Simulation summary

formula & case & functional & remark & jump length across the barrier [angstrom] & maximum displacement of any glass atom between the initial and final states of the hop [angstrom] & activation energy for that single hop out of the shallower well (coarser computational settings) [eV] & ΔE‡ for that one hop from the deeper to the shallower site (coarser settings) [eV] \\
\hline
amorphous Ga2O3 & one Ne atom, at one cell's bottleneck, in a ring of 5 Ga and 5 O atoms, centred 1.52 Å from the nearest atom of the undisturbed glass, closest contact Ne to O 2.22 Å & r2SCAN+rVV10 & a learned potential made the glass; bonds of the glass change & 4.4 & 0.6 & 0.62 & 1.52 \\